DFT results

formula	case	method	remark	maximum total electron-impact ionization cross section [Å²]	energy of the electron-impact ionisation cross-section maximum [eV]
gaseous SiMe3(NC4H8)	name: trimethyl(pyrrolidino)silane	binary-encounter-Bethe (BEB) theory on Hartree-Fock orbitals with an ωB97M-V threshold	not checked against measurements	23.9	74
gaseous CaI	name: calcium monoiodide	binary-encounter-Bethe (BEB) theory on Hartree-Fock orbitals with an ωB97M-V threshold	not checked against measurements	11.2	40